Calculated properties

## (100)-oriented Hf2Cu2Ga surface (P4/mbm), 13.0 Å slab
HSE results
remark: doubtful: it includes the strain energy of another functional's geometry
surface formation energy: 1.9 J/m²

## (110)-oriented ScFeAl2 surface (P4/mmm), 4.1 Å slab
GGA-PBEsol results
surface formation energy: 1.7 J/m²

## Ti2Ag (I4/mmm), (100) surface, 4.4 Å film
PET-MAD-S 1.6 (machine-learned potential) results
surface formation energy: 2.0 J/m²

## W3GaAl3Ge2 (C2), (001) surface, 13.3 Å film
GGA-PBEsol results
surface formation energy: 2.1 J/m²

## (0001)-oriented Mg3Hf3Zr surface (P6_3/m), 9.9 Å slab
GGA-PBEsol results
surface formation energy: 1.3 J/m²

## (100)-oriented LaCuS2 surface (Pnma), 21.5 Å slab
GGA-PBEsol results
surface formation energy: 0.5 J/m²

## (110)-oriented TiNi2Sn surface (Fm-3m), 8.5 Å slab
WC results
remark: doubtful: it includes the strain energy of another functional's geometry
surface formation energy: 1.8 J/m²

## La6AlTe2 (P-62m), (10-10) surface, 7.5 Å film
r2SCAN+D3(BJ)-ATM results
surface formation energy: 0.8 J/m²